First-principles data

* gaseous PCl2(NCO)⁺, doublet, cation of: dichloro(isocyanato)phosphine: ωB97X-D3(BJ) P-Cl distance (center to ligand) 1.947 Å, P-N distance 1.599 Å, Cl-P-Cl angle 110 degrees, Cl-P-N angle 110 degrees